Calculated properties

crystal, symmetry, theory, remark, result
ScUS4, C2/m, r2SCAN+rVV10 shifted to the HSE06 gap, -, calculated absorption onset relative to the band gap 0.42 eV; direct absorption onset at α = 10 μm⁻¹ 2.99 eV; direct-transition absorption coefficient α(589 nm) 0.055 per μm; ideal solar cell efficiency for a 0.5 μm thick absorber with direct absorption only 11.2 %
AgNiO(AsO4), "P-1, triclinic", r2SCAN+U shifted to the HSE06 gap, -, calculated absorption onset relative to the band gap 0.12 eV; direct absorption onset at α = 10 μm⁻¹ 1.96 eV; ideal solar cell efficiency for a 0.5 μm thick absorber with direct absorption only 22.4 %
Mn2Fe3V(PO4)6, "R3, rhombohedral", r2SCAN+U shifted to the HSE06 gap, -, calculated absorption onset relative to the band gap 0.06 eV; direct absorption onset at α = 10 μm⁻¹ 2.70 eV; direct-transition absorption coefficient α(589 nm) 1.2 per μm; ideal solar cell efficiency for a 0.5 μm thick absorber with direct absorption only 21.0 %
Ca4SbNTe, "Cmcm, orthorhombic", r2SCAN+rVV10 shifted to the HSE06 gap, -, calculated absorption onset relative to the band gap 0.39 eV; direct absorption onset at α = 10 μm⁻¹ 2.69 eV; direct-transition absorption coefficient α(589 nm) 2.7 per μm; ideal solar cell efficiency for a 0.5 μm thick absorber with direct absorption only 19.3 %
Ba2FeS3, "Pnma, orthorhombic", r2SCAN+rVV10 shifted to the HSE06 gap, -, calculated absorption onset relative to the band gap 0.02 eV; direct absorption onset at α = 10 μm⁻¹ 2.64 eV; direct-transition absorption coefficient α(589 nm) 0.00 per μm; ideal solar cell efficiency for a 0.5 μm thick absorber with direct absorption only 12.0 %
Pb5SnBr12, "C2/m, monoclinic", r2SCAN shifted to the HSE06 gap + spin-orbit coupling, -, calculated absorption onset relative to the band gap 0.50 eV; direct absorption onset at α = 10 μm⁻¹ 3.54 eV; direct-transition absorption coefficient α(589 nm) 0.00 per μm; ideal solar cell efficiency for a 0.5 μm thick absorber with direct absorption only 7.1 %
K2DySbTe4, "P2/m, monoclinic", r2SCAN+rVV10 shifted to the HSE06 gap, 4f levels left out, calculated absorption onset relative to the band gap 0.20 eV; direct absorption onset at α = 10 μm⁻¹ 2.26 eV; direct-transition absorption coefficient α(589 nm) 2.0 per μm; ideal solar cell efficiency for a 0.5 μm thick absorber with direct absorption only 21.8 %
Sr2BiFeO6, "P21/c, monoclinic", r2SCAN+U shifted to the HSE06 gap, -, calculated absorption onset relative to the band gap 0.52 eV; direct absorption onset at α = 10 μm⁻¹ 3.01 eV; direct-transition absorption coefficient α(589 nm) 0.072 per μm; ideal solar cell efficiency for a 0.5 μm thick absorber with direct absorption only 11.6 %
Y6NbO12, "R-3, rhombohedral", r2SCAN shifted to the HSE06 gap, -, calculated absorption onset relative to the band gap 0.04 eV; direct absorption onset at α = 10 μm⁻¹ 1.84 eV; ideal solar cell efficiency for a 0.5 μm thick absorber with direct absorption only 27.3 %
Zr2Pd2AlBi, "I-42d, tetragonal", r2SCAN shifted to the HSE06 gap, -, calculated absorption onset relative to the band gap 0.21 eV; direct absorption onset at α = 10 μm⁻¹ 1.41 eV; direct-transition absorption coefficient α(589 nm) 48 per μm; ideal solar cell efficiency for a 0.5 μm thick absorber with direct absorption only 19.6 %
Cs2CdSnTe4, "I-42m, tetragonal", r2SCAN+rVV10 shifted to the HSE06 gap, -, calculated absorption onset relative to the band gap 0.73 eV; direct absorption onset at α = 10 μm⁻¹ 2.53 eV; direct-transition absorption coefficient α(589 nm) 0.00 per μm; ideal solar cell efficiency for a 0.5 μm thick absorber with direct absorption only 10.5 %
Mg2MnSc3S8, "C2/m, monoclinic", r2SCAN shifted to the HSE06 gap, -, calculated absorption onset relative to the band gap 0.20 eV; direct absorption onset at α = 10 μm⁻¹ 1.19 eV; direct-transition absorption coefficient α(589 nm) 8.2 per μm; ideal solar cell efficiency for a 0.5 μm thick absorber with direct absorption only 23.3 %